Formula	Symmetry	Theory	Remark	Formation energy [eV/atom]
Ti2PbSrO6	Fm-3m, cubic	RPBE	doubtful: it includes the strain energy of another functional's geometry	-2.53